Calculated properties

| Compound | Case | Functional | Remark | IP [eV] |
|---|---|---|---|---|
| BiSbTe3 | two-dimensional structure | DFT (r2SCAN) | - | 5.42 |
| Hf2N2ClBr | two-dimensional structure | DFT (r2SCAN) | doubtful | 6.85 |